r²SCAN+SOC gives LaTaGe (space group P4/nmm) an average DOS within approximately ±0.2 eV of the Fermi level of 0.660 states/eV per atom.
DFT (r2SCAN) gives Sr4CdPbP2As2 (space group Pm) a lowest optical phonon frequency at Γ (imaginary shown as negative) of 36.62 cm^-1.
DFT (LDA) predicts that vanadium ditelluride (VTe2) (space group P-3m1) has an average DOS within approximately ±0.2 eV of the Fermi level of 0.844 states/eV per atom, a mean Fermi speed of 3.044 10⁵ m/s, a largest single-site spin moment (m_max) of 0.000 μ_B and a spin polarization P close to the Fermi level of -0.13 %.
SevenNet-l3i5 (machine-learned potential) predicts that AgLaCoAl2 (space group P4/mmm) has an average volume per atom of 20.1 Å3/atom.
MACE-MPA-0 (machine-learned potential) predicts that KP3 (space group I4/mcm) has an average volume per atom of 30.2 Å3/atom.
MACE-MPA-0 (machine-learned potential) predicts that W4Ti3 (space group R3m) (remark: without LO-TO splitting) has a highest Γ-point phonon frequency of 271 cm^-1.
hybrid DFT (HSE06) predicts that WC-type niobium nitride (ε_biax = -3% in the (10-10) plane, all other strains zero) has a calculated VBM–CBM gap of 0.00 eV. Measurements on unstrained NbN (δ, cubic, Fm-3m) find a band gap of 0 eV (a metal, no gap).
DFT (r2SCAN) gives Cd5S4Se (space group Imm2) a mass per unit volume of 4.906 g/cm^3, an average distance from each atom to its closest neighbor of 2.554 Å, a lattice parameter a of 4.192 Å, a unit cell dimension b of 20.97 Å, a length of lattice vector c of 5.925 Å and a Cd-site bond length averaged over the 4 nearest neighbours of 2.568 Å.